Computed values

Crystal & Symmetry & Functional & Result \\
\hline
cubic Cs₂SiBr₆ & Fm3̄m & r²SCAN+rVV10 & minimum Si–Br interatomic distance 2.42 Å; minimum Cs–Br interatomic distance 3.74 Å \\
La6ZnGe & I4/mmm & r²SCAN & minimum La–Ge interatomic distance 3.24 Å; minimum La–Zn interatomic distance 3.24 Å; nearest-neighbour La–La distance 3.25 Å \\
tetragonal Zn₂Ag₂Sr & I4/mmm & r²SCAN & minimum Ag–Zn interatomic distance 2.62 Å; minimum Sr–Ag interatomic distance 3.47 Å \\
orthorhombic VScSb & Pnma & r²SCAN & nearest-neighbour V–V distance 2.68 Å; minimum V–Sb interatomic distance 2.77 Å; minimum Sc–Sb interatomic distance 2.92 Å \\
orthorhombic Al₁₄ZnSi & Amm2 & r²SCAN & minimum Al–Si interatomic distance 2.78 Å; minimum Zn–Al interatomic distance 2.79 Å; nearest-neighbour Al–Al distance 2.80 Å \\
trigonal NiHgSrF₆ & P3̄1c & r²SCAN+U & minimum Ni–F interatomic distance 2.01 Å; minimum Hg–F interatomic distance 2.30 Å; minimum Sr–F interatomic distance 2.44 Å \\
(NH4)2Mn(H2P2O7)2·2H2O & P-1 & r²SCAN+U+rVV10 & minimum H–O interatomic distance 0.98 Å; minimum N–H interatomic distance 1.03 Å; minimum P–O interatomic distance 1.50 Å; minimum Mn–O interatomic distance 2.15 Å \\
KSrInCl6 & P-31c & r²SCAN+rVV10 & minimum In–Cl interatomic distance 2.53 Å; minimum Sr–Cl interatomic distance 2.89 Å; minimum K–Cl interatomic distance 3.09 Å \\
rhombohedral W₃RuK₂O₁₂ & R3̄m & r²SCAN & minimum W–O interatomic distance 1.87 Å; minimum Ru–O interatomic distance 1.96 Å; minimum K–O interatomic distance 2.99 Å \\
C26H10N4S4 & P-1 & r²SCAN+rVV10 & minimum C–H interatomic distance 1.08 Å; minimum C–N interatomic distance 1.16 Å; nearest-neighbour C–C distance 1.36 Å; minimum C–S interatomic distance 1.72 Å \\
orthorhombic TlLi₂ & Cmcm & r²SCAN & minimum Li–Tl interatomic distance 2.81 Å; nearest-neighbour Li–Li distance 2.85 Å \\
Y2Au4GaAl3 & P-4m2 & r²SCAN & minimum Au–Al interatomic distance 2.45 Å; minimum Au–Ga interatomic distance 2.58 Å; minimum Y–Au interatomic distance 3.28 Å \\
hexagonal AlCoSm₃S₇ & P6₃ & r²SCAN & minimum Al–S interatomic distance 2.23 Å; minimum Co–S interatomic distance 2.45 Å; minimum Sm–S interatomic distance 2.81 Å \\
rhombohedral TiLi₆I₈ & R3̄m & r²SCAN+U+rVV10 & minimum Ti–I interatomic distance 2.94 Å; minimum Li–I interatomic distance 2.98 Å \\
cubic Zn₂AgLa & Fm3̄m & r²SCAN & minimum Ag–Zn interatomic distance 2.99 Å; minimum La–Zn interatomic distance 2.99 Å \\
cubic Lu₂CaO₄ & Fd3̄m & r²SCAN & minimum Lu–O interatomic distance 2.23 Å; minimum Ca–O interatomic distance 2.27 Å \\